Calculated properties

When zinc-blende ZnS (space group F-43m) (+1% uniaxial strain along [110]) is calculated with PBEsol (remark: doubtful), the uniaxial stress σ (positive in tension) is 0.751 GPa.

We ran PBEsol on intermetallic Li3Au (space group Fm-3m, no. 225) (-3% uniaxial strain along [001]) and found that its uniaxial stress σ (positive in tension) is -0.204 GPa.

We ran r2SCAN+D3(BJ) on B2NP (space group Cm, no. 8) (+0.75% uniaxial strain along [010]) (remark: doubtful) and found that its uniaxial stress σ (positive in tension) is 4.182 GPa.

We ran PBEsol on GaBPSb (space group P3m1, no. 156) (-1.5% uniaxial strain along [0001]) (remark: doubtful) and found that its uniaxial stress σ (positive in tension) is -3.676 GPa.

We ran LDA on half-Heusler TiNiSi (+2.4% uniaxial strain along [001], other dimensions held) (remark: doubtful) and found that its uniaxial stress σ (positive in tension) is 6.638 GPa.

We ran PBEsol on tetragonal MgH2 (+1% uniaxial strain along [110], other dimensions held) (remark: doubtful) and found that its uniaxial stress σ (positive in tension) is 1.004 GPa.